Computed values

DFT-r2SCAN gives interstitial C paired with Mg substituting for Ru in Ru (ruthenium metal) in P6_3/mmc (cell with 96 lattice sites, defect–defect distance 4.51 Å, 1 bridging host atom, C 6-fold coordinated to Ru) a nearest C–Ru separation of 1.95 angstrom.